First-principles data

| compound | symmetry | system | method | remark | specific surface energy [J/m^2] |
|---|---|---|---|---|---|
| RhGa15Ge4Sb8Te4 | Cm | (51-1) surface | r2SCAN+rVV10 | - | 0.7 |
| Mn₃Al₅ | P4/mmm, tetragonal | (104)-oriented surface | r²SCAN | - | 1.3 |
| VMnB₃ | Cmcm, orthorhombic | (131)-oriented surface | r²SCAN | - | 2.4 |
| Ta₁₈WGe₁₁ | C2, monoclinic | (001)-oriented surface | r²SCAN | - | 1.8 |
| SrAcAl | P63/mmc | (10-13) surface | r²SCAN | - | 0.7 |
| Gd₃Ga₅O₁₂ garnet | - | (100)-oriented surface | r2SCAN+rVV10 | - | 1.7 |
| BaGd2O4 | Pnma | (001) surface | r²SCAN | - | 0.8 |
| Ga11WSe30 | P1 | (010) surface | r2SCAN+rVV10 | - | 0.1 |
| YHf₃O | Pm-3m, cubic | (211)-oriented surface | r²SCAN | - | 1.4 |
| kesterite Cu₂BeSnSe₄ | - | (110)-oriented surface | r2SCAN+rVV10 | may be polar | 0.6 |
| Li₁₅TlTa₁₆O₄₈ | P-1, triclinic | (01-1)-oriented surface | r²SCAN | perhaps lowered by a distortion | 0.7 |
| NaErCl₄ | P2/c, monoclinic | (010)-oriented surface | r²SCAN | - | 0.2 |
| gamma-Li₈Ag₅ | - | (110)-oriented surface | r²SCAN | - | 0.7 |
| NiAgSn2 | P-3m1 | (01-11) surface, no spin | r2SCAN+rVV10 | - | 1.2 |
| Hg₂InBi₅ | Cm, monoclinic | (11-2)-oriented surface | RPBE | perhaps lowered by a distortion | 0.1 |
| CdTi₄N₃ | P6₃/mmc, hexagonal | (10-10)-oriented surface | r²SCAN | - | 1.9 |